Calculations on TiCu2Ge (space group #123) with SevenNet-l3i5 (machine-learned potential) yield a formation enthalpy of -0.2 eV/atom. Calculations on AuPt3 (space group #47) with rMS-RPBEl (remark: doubtful: it includes the strain energy of another functional's geometry) yield a formation enthalpy of 0.1 eV/atom. With r²SCAN, we obtain for Ga2Al2BP5 (space group R3m) (+0.5% biaxial strain in the (10-10) plane) (remark: doubtful) a static relative permittivity of 10. With rVV10, we obtain for ScTiNO2 (space group #24) a V/N of 11 Å3/atom. With SevenNet-l3i5 (machine-learned potential), we obtain for Mn2As5P3 (space group #1) a V/N of 17 Å3/atom. With r²SCAN, we obtain for Cs4Au4Se2TeS (space group #44) (remark: without LO-TO splitting) an ω_max(Γ) of 318 cm-1. With PET-OMAD-S (machine-learned potential), we obtain for Y3AuZn2 (space group P-3m1) a Voigt–Reuss–Hill shear modulus of 31.87 GPa, a VRH Young's modulus of 83.11 GPa, an elastic modulus C11 of 118.8 GPa, an elastic modulus C12 of 50.90 GPa, an elastic modulus C13 of 42.83 GPa and an elastic modulus C33 of 125.6 GPa. Calculations on Na2HfO3 (space group C2/c) with TASK yield a conduction-band effective mass of 0.58 m_0. With r²SCAN, we obtain for Ag8B3C (space group #221) a V/N of 15 Å3/atom. Calculations on LiBaSeH (space group #129) with PBEsol yield a directionally averaged hole effective mass (harmonic mean) of 0.473 m_0. Calculations on In4GaP2Sb3 (space group R3m) (-2% biaxial strain in the (0001) plane) with SevenNet-l3i5+D3(BJ) (machine-learned potential) yield an elastic strain energy of 6.342 meV atom⁻¹ and an average in-plane normal stress (+ tensile, − compressive) of -1.753 GPa. Calculations on WMoSe3Te (space group P3m1) with rVV10 yield a V/N of 23 Å3/atom. Calculations on Ti2VAu (space group #131) with HSE06 yield an average DOS within approximately ±0.2 eV of the Fermi level of 0.555 states/eV per atom. Calculations on SrCaMg4In2Sn2 (space group Amm2) with PET-MAD-S 1.6 (machine-learned potential) yield a V/N of 27 Å3/atom. With HSE06, we obtain for Pb5S3Se2 (space group R-3m) (remark: doubtful) a conduction-band effective mass of 0.16 m_0. Calculations on Na2CaPbBr6 (space group R3) with LC-ωPBE+SOC yield a calculated lowest direct bandgap of 8.814 eV, a Voigt–Reuss–Hill shear modulus of 8.22 GPa, a VRH Young's modulus of 21.85 GPa, an elastic modulus C11 of 30.90 GPa, an elastic modulus C12 of 16.34 GPa and an elastic modulus C13 of 16.87 GPa. With mBEEF, we obtain for MgSbS2Br (space group #12) a V/N of 25 Å3/atom. Calculations on Ca3ZnN2O (space group P4/mmm) with vdW-DF2 yield a calculated electronic band gap of 0.7 eV. Calculations on KSrHgAs (space group #216) (lattice parameters set to KSrHgSb values) with HLE16 yield a calculated electronic band gap of 1.4 eV. Calculations on Hf4V2CN (space group P-3m1) with HSE06 yield a calculated electronic band gap of 0.0 eV. Calculations on Y4N2O3 (space group #12) with MACE-MPA-0 (machine-learned potential) (remark: without LO-TO splitting) yield an ω_max(Γ) of 662 cm-1. With LDA, we obtain for Li2YLuSeS3 (space group Pm) (remark: doubtful) a conduction-band effective mass of 0.44 m_0. Calculations on wolframite-type nickel molybdate (ε_biax = -2% in the (001) plane) with HSE06 (remark: not the ground state) yield a magnetic moment per atom of 0.3 Bohr magnetons per atom. Calculations on B3P2Sb (space group #44) (pressurized to 4 GPa) with MS-B86bl yield a V/N of 13 Å3/atom.